K1 Na1 Nb1 O5 Pr1 (space group P4/nmm, no. 129), at 300 K / DFT (r2SCAN) / cutoff frequency for 50% of the phonon heat transport in 100 nm grains: 66 cm^-1 / cutoff frequency for 90% of the phonon heat transport in 100 nm grains: 378 cm^-1
La5 N1 O2 S4 (space group C2/m, no. 12), at 300 K / DFT (r2SCAN) / cutoff frequency for 50% of the phonon heat transport in 100 nm grains: 55 cm^-1 / cutoff frequency for 90% of the phonon heat transport in 100 nm grains: 129 cm^-1
ullmannite-type BiIrTe, at 600 K / DFT (r2SCAN) / cutoff frequency for 50% of the phonon heat transport in 100 nm grains: 59 cm^-1 / cutoff frequency for 90% of the phonon heat transport in 100 nm grains: 116 cm^-1
Cu1 Sc1 Te2 (space group R3m, no. 160), at 300 K / r2SCAN+rVV10 / cutoff frequency for 50% of the phonon heat transport in 100 nm grains: 52 cm^-1 / cutoff frequency for 90% of the phonon heat transport in 100 nm grains: 98 cm^-1
MgGa2Se2S2 (space group R-3m), at 300 K / r2SCAN+rVV10 / cutoff frequency for 50% of the phonon heat transport in 100 nm grains: 76 cm^-1 / cutoff frequency for 90% of the phonon heat transport in 100 nm grains: 135 cm^-1
Ag1 Ba1 Gd1 S3 (space group Cmcm, no. 63), at 600 K / r2SCAN+rVV10 / cutoff frequency for 50% of the phonon heat transport in 100 nm grains: 51 cm^-1 / cutoff frequency for 90% of the phonon heat transport in 100 nm grains: 117 cm^-1
Ca2 H6 Ru1 (space group Fm-3m, no. 225), at 300 K / DFT (r2SCAN) / cutoff frequency for 50% of the phonon heat transport in 100 nm grains: 119 cm^-1 / cutoff frequency for 90% of the phonon heat transport in 100 nm grains: 191 cm^-1
F6 O1 Sr4 (space group P42/nmc, no. 137), at 300 K / DFT (r2SCAN) / cutoff frequency for 50% of the phonon heat transport in 100 nm grains: 67 cm^-1 / cutoff frequency for 90% of the phonon heat transport in 100 nm grains: 151 cm^-1
Co4 Cu1 Ga1 S8 (space group F-43m, no. 216), at 600 K / DFT (r2SCAN) / cutoff frequency for 50% of the phonon heat transport in 100 nm grains: 83 cm^-1 / cutoff frequency for 90% of the phonon heat transport in 100 nm grains: 189 cm^-1
B6 C1 (space group R-3m, no. 166), at 300 K / DFT (r2SCAN) / cutoff frequency for 50% of the phonon heat transport in 100 nm grains: 260 cm^-1 / cutoff frequency for 90% of the phonon heat transport in 100 nm grains: 476 cm^-1
Ag1 Ge1 S7 Y3 (space group P63, no. 173), at 600 K / DFT (r2SCAN) / cutoff frequency for 50% of the phonon heat transport in 100 nm grains: 48 cm^-1 / cutoff frequency for 90% of the phonon heat transport in 100 nm grains: 103 cm^-1
Ba1 In1 P1 (space group Pnma, no. 62), at 300 K / r2SCAN+rVV10 / cutoff frequency for 50% of the phonon heat transport in 100 nm grains: 47 cm^-1 / cutoff frequency for 90% of the phonon heat transport in 100 nm grains: 107 cm^-1